Simulation summary

K₂NbRhP₂ in Ibam, #72 by DFT-HSE06 => calculated band gap 0.00 eV
GaCrV₂O₆ in R3, #146, start: HSE06 by spin-polarised G0W0 from HSE06 => margin from the conduction edge up to the lowest empty d level by G0W0 from HSE06 0.00 eV